At the r²SCAN level, Sc4ZnGa3 (Amm2, orthorhombic) (remark: the magnetic order is undecided) shows a magnetic moment per atom of 0.2 μ_B/atom.
According to r²SCAN, ordered BaZr0.25Ti0.75O3 (I4mm, tetragonal) has a magnetic moment per atom of 0.0 μ_B/atom.
At the r²SCAN level, Er5Rh2O12 (C2/m, monoclinic) (remark: 4f moments left out; the magnetic order is undecided) shows a magnetic moment per atom of 0.2 μ_B/atom.
At the r²SCAN level, Sr2ZnOsO6 (P21/c, monoclinic) shows a magnetic moment per atom of 0.2 μ_B/atom.